PbSiGe2 (space group P3m1), (11-20) surface, 4.1 Å film | PBEsol | ⟨dNN⟩: 2.441 Å | separation of the film's two opposite outermost atomic planes: 3.764 Å | closest atom–atom distance: 2.318 Å
O4TaY (space group P2_1), (100)-oriented surface, d_slab = 15.3 Å | PBEsol | ⟨dNN⟩: 2.008 Å | separation of the film's two opposite outermost atomic planes: 14.65 Å | closest atom–atom distance: 1.838 Å
ordered NbAs0.75P0.25 (space group Cm), (010)-oriented surface, d_slab = 5.1 Å | r2SCAN | ⟨dNN⟩: 2.502 Å | separation of the film's two opposite outermost atomic planes: 3.531 Å | closest atom–atom distance: 2.396 Å
BeCTeTi (space group R3m), (11-20)-oriented surface, d_slab = 10.0 Å | PBEsol (remark: doubtful: the cells may differ in a second way, such as a distortion that only some of them made, so their differences needn't come from the stated change) | ⟨dNN⟩: 2.024 Å | separation of the film's two opposite outermost atomic planes: 11.06 Å | closest atom–atom distance: 1.715 Å
ordered Mg0.2Hg0.8S (space group I-4m2), (100)-oriented surface, d_slab = 8.3 Å | PBEsol | ⟨dNN⟩: 2.459 Å | separation of the film's two opposite outermost atomic planes: 6.744 Å | closest atom–atom distance: 2.390 Å
ordered Sn0.25Ge0.75I2 (space group R-3m), 2D sheet, 2-layer-thick film | rVV10 | ⟨dNN⟩: 3.070 Å | out-of-plane distance between the outermost atoms: 10.63 Å | mean interlayer d-spacing: 6.963 Å
Ag2In5, (001) surface slab, film thickness ~7 Å, {210}-oriented with respect to the parent cubic axes, Au in place of the outermost In | PBEsol | ⟨dNN⟩: 2.726 Å | out-of-plane distance between the outermost atoms: 4.898 Å | distance from a substituted site to the nearest host atom in the film: 2.682 Å
BeNi3Al2, (010) film, about 12 Å thick ({110} on the underlying cubic axes), with Si for the outermost Al | PBE | ⟨dNN⟩: 2.335 Å | out-of-plane distance between the outermost atoms: 9.834 Å | distance from a substituted site to the nearest host atom in the film: 2.351 Å
AuSn2 (space group I4/mmm), (001)-oriented surface, d_slab = 19.4 Å | PBEsol | ⟨dNN⟩: 2.974 Å | separation of the film's two opposite outermost atomic planes: 16.61 Å | closest atom–atom distance: 2.958 Å
O4Pb3Sn (space group Pm), 2D sheet, 2-layer-thick film | PBE+D3(BJ) | ⟨dNN⟩: 2.215 Å | out-of-plane distance between the outermost atoms: 8.656 Å | mean interlayer d-spacing: 5.886 Å
VZn3 (space group Pm-3m), (111)-oriented surface, d_slab = 6.5 Å | PBEsol | ⟨dNN⟩: 2.618 Å | separation of the film's two opposite outermost atomic planes: 4.475 Å | closest atom–atom distance: 2.589 Å
BBeTi (space group P-6m2), (11-20)-oriented surface, d_slab = 4.9 Å | PBE | ⟨dNN⟩: 1.992 Å | separation of the film's two opposite outermost atomic planes: 3.361 Å | closest atom–atom distance: 1.794 Å